* AlSb (aluminium antimonide) [F-43m, no. 216], pure shear stress on the (111) plane in the [-1-12] direction: r2SCAN meta-GGA lowest phonon frequency at 28% shear strain (small-supercell wavevectors, translational modes excluded, negative if imaginary) 0.74 THz
* CoAl (cobalt monoaluminide) [Pm-3m, no. 221], (110)[001] shear with a fixed superimposed hydrostatic pressure of 4 GPa, other stresses relaxed to their hydrostatic values, stress and strain in excess of the hydrostatic preload: r2SCAN meta-GGA (remark: run without spin, though a magnetic state lies lower at the highest stress) lowest phonon frequency at 24.5% shear strain (small-supercell wavevectors, translational modes excluded, negative if imaginary) 1.74 THz